Calculated properties

r2SCAN+D3(BJ) gives monoclinic TiSnSSe₃ [Cm] (+1% biaxial strain in the (100) plane) a density of states within about 0.2 eV of the Fermi level of 0.258 states/eV per atom, an energy relative to the unstrained cell of 1.391 meV/atom and a mean in-plane stress, positive in tension of 0.937 GPa.
LAK gives hexagonal ordered LuTe₀.₅S₀.₅ [P6₃/mmc] a density of states within about 0.2 eV of the Fermi level of 0.223 states/eV per atom.
r2SCAN predicts that monoclinic CrRh₂Te₄ [C2/m] (-2% biaxial strain in the (100) plane) has a density of states within about 0.2 eV of the Fermi level of 0.472 states/eV per atom, a spin polarisation near the Fermi level of -7.91 % and a largest spin moment on one atom of 3.346 μB.
HSE06 gives RhAgPtAl5 [P3m1] a density of states within about 0.2 eV of the Fermi level of 0.152 states/eV per atom.
r2SCAN+SOC predicts that orthorhombic W₂Ru [Cmcm] has a density of states within about 0.2 eV of the Fermi level of 0.790 states/eV per atom.
PBEsol predicts that tetragonal RuPd₃Ge₂Si₂ [P4mm] (+0.75% biaxial strain in the (001) plane) has a density of states within about 0.2 eV of the Fermi level of 0.250 states/eV per atom, a spin polarisation near the Fermi level of 21.66 %, a largest spin moment on one atom of 0.465 μB, an energy relative to the unstrained cell of 1.129 meV/atom and a mean in-plane stress, positive in tension of 1.808 GPa.
PBEsol predicts that Co3CuAl4 [P2/m] has a density of states within about 0.2 eV of the Fermi level of 0.555 states/eV per atom.
LDA predicts that cubic Mg₂Sc₆O [Fm3̄m] (at 6 GPa) has a density of states within about 0.2 eV of the Fermi level of 1.007 states/eV per atom.
r2SCAN predicts that hexagonal Zr₂Si [P6₃/mmc] has a density of states within about 0.2 eV of the Fermi level of 0.316 states/eV per atom and an energy relative to the I4/mcm structure of 198.8 meV/atom.
r2SCAN+SOC predicts that hexagonal Zr₃Ti₃Sn₂Ga [P6̄2m] has a density of states within about 0.2 eV of the Fermi level of 0.739 states/eV per atom.
PBEsol gives monoclinic IrCo₄ [C2/m] (-2.4% uniaxial strain along [100]) a density of states within about 0.2 eV of the Fermi level of 1.524 states/eV per atom, a spin polarisation near the Fermi level of -15.92 %, a largest spin moment on one atom of 1.461 μB and a uniaxial stress, positive in tension of -9.624 GPa.
rMS-RPBEl gives cubic Sc₂Ni₆B [Fm3̄m] (+1.6% uniaxial strain along [110]) a density of states within about 0.2 eV of the Fermi level of 0.630 states/eV per atom.
LDA predicts that Rh5Au [P4/mmm] (on the lattice of Rh5Ni) has a density of states within about 0.2 eV of the Fermi level of 1.179 states/eV per atom.
HSE12 predicts that tetragonal Y₂AuZn₃ [P4mm] has a density of states within about 0.2 eV of the Fermi level of 0.396 states/eV per atom.
OFR2 predicts that orthorhombic Hf₃Ta₃Si₄ [Amm2] (+2% uniaxial strain along [100]) has a density of states within about 0.2 eV of the Fermi level of 0.301 states/eV per atom.
r2SCAN predicts that GaSe [I4/mmm] has a density of states within about 0.2 eV of the Fermi level of 0.082 states/eV per atom.
vdW-DF2 gives ZrGa2-type TiAl₂ (+0.75% biaxial strain in the (100) plane) a density of states within about 0.2 eV of the Fermi level of 0.468 states/eV per atom, an energy relative to the unstrained cell of 1.159 meV/atom and a mean in-plane stress, positive in tension of 1.443 GPa.
r2SCAN gives trigonal Sr₂Ni₃ [P3̄m1] a density of states within about 0.2 eV of the Fermi level of 0.820 states/eV per atom, a shear modulus (Hill average) of 18.19 GPa, a Young's modulus (Hill average) of 47.46 GPa, an elastic constant C11 of 120.2 GPa, an elastic constant C12 of 40.34 GPa and an elastic constant C13 of 6.62 GPa.
rVV10 gives TcF6 [R-3] a density of states within about 0.2 eV of the Fermi level of 1.748 states/eV per atom.
N12 gives orthorhombic Zr₂CdN [Cmcm] a density of states within about 0.2 eV of the Fermi level of 0.538 states/eV per atom.
PBEsol predicts that tetragonal TaSiC₂ [P4̄m2] (on the lattice of TiSiC2) has a density of states within about 0.2 eV of the Fermi level of 0.509 states/eV per atom and a mean Fermi velocity of 4.226 10⁵ m/s.
PBEsol predicts that CrIr7 [Fm-3m] (+1.5% biaxial strain in the (111) plane) has a density of states within about 0.2 eV of the Fermi level of 0.904 states/eV per atom, a spin polarisation near the Fermi level of 13.83 %, a largest spin moment on one atom of 1.979 μB, a magnetocrystalline anisotropy per volume (positive for an easy axis) of 0.023 MJ/m³, an orbital moment of the most magnetic element of 0.084 μB and an energy relative to the unstrained cell of 14.53 meV/atom.
LDA predicts that monoclinic CrNi₅C₂N₂ [Cm] has a density of states within about 0.2 eV of the Fermi level of 0.588 states/eV per atom.
r2SCAN+SOC gives tetragonal BaIn₆Al₂ [P4/mmm] (remark: doubtful) a density of states within about 0.2 eV of the Fermi level of 0.550 states/eV per atom.